Simulation summary

rhombohedral Pb3ZnSTe3 (space group R3m, no. 160) was studied in r²SCAN0 (remark: doubtful: this method may have relaxed the cell to another structure than the given one), where its calculated direct band gap equals 1.859 eV.

Within r2SCAN meta-GGA, orthorhombic LuZr3 (space group Pmm2, no. 25) is found to have an electron-phonon mass enhancement parameter λ of 0.373 and a mean free path le of conduction electrons at room temperature of 4.889 nm.

Within DFT (PBEsol), NiAs-type PtSn is found to have a calculated electronic band gap of 0.00 eV. As measured, it has a band gap of 0 eV (B8_1, a metal, no gap).

Within r2SCAN meta-GGA, tetragonal Rb2SeO2F4 (space group I4/m, no. 87) (keeping the Rb2TeO2F4 lattice) is found to have a minimum optical phonon frequency ω_min at the Γ point (imaginary modes negative) of 38.10 1/cm, a mean electronic dielectric constant ε∞ of 2.051, a n∞ (orientational average) of 1.432 and a ne − no of 0.030.